Pb3SnSe3S (Cm) by DFT (r2SCAN) (remark: doubtful: the cells may differ in a second way, such as a distortion that only some of them made, so their differences needn't come from the stated change) -> electron effective mass m* 0.16 m0
SnSiO4 (Pnc2) by rMS-RPBEl -> electron effective mass m* 0.26 m0
YScCu2O4 (P-3m1) by r2SCAN+D3(BJ) -> electron effective mass m* 0.92 m0
KGaSi (P63/mmc) by mBEEF -> electron effective mass m* 0.36 m0
Rb2AgInI4 (P2/m) by AM05 -> electron effective mass m* 0.46 m0
Ga5SbAs4 (I-4) by DFT (PBEsol) (remark: doubtful: the gap is so narrow that the bands may be inverted) -> electron effective mass m* 0.02 m0
Pt3SO5 (R3) by r2SCAN+D3(BJ) -> electron effective mass m* 0.96 m0
HfV2O4 (Imma) by optPBE-vdW -> electron effective mass m* 1.15 m0
CuZnHgBS4 (I-4) by mBJ -> electron effective mass m* 0.28 m0
YHS2 (Pmn21) by r2SCAN+D3(BJ) -> electron effective mass m* 1.39 m0
CaAs2N4 (Cc) by DFT (r2SCAN) -> electron effective mass m* 0.39 m0
Ca2AlIn3O8 (Pm) by DFT (PBEsol) -> electron effective mass m* 0.32 m0
YScS3 (C2/m) by DFT (LDA) (remark: doubtful) -> electron effective mass m* 0.70 m0
NaGaI4 (I-4) by DFT (r2SCAN) -> electron effective mass m* 1.26 m0
Ba4AsSbBr2 (P2/m) by hybrid DFT (HSE06) (remark: doubtful) -> electron effective mass m* 0.44 m0
potassium hexafluoroantimonate(V) (Fm-3m) by HLE16 -> electron effective mass m* 2.45 m0